Simulation summary

Calculations on O2Ti [P42/nmc] (under 10 GPa) with DFT (PBEsol) (remark: doubtful: it includes the strain energy of another functional's geometry) yield an enthalpy difference with respect to the P21/c structure of 91.82 meV per atom.